First-principles data

Crystal & Space group & Functional & Remark & Energy relative to the P63/m structure [meV/atom] \\
\hline
willemite-II Si3N4 & - & PBE+D3 & doubtful: it includes the strain energy of another functional's geometry & 85.56 \\
Ge3N4 & I-43d, no. 220 & GGA-PBE & - & 61.68 \\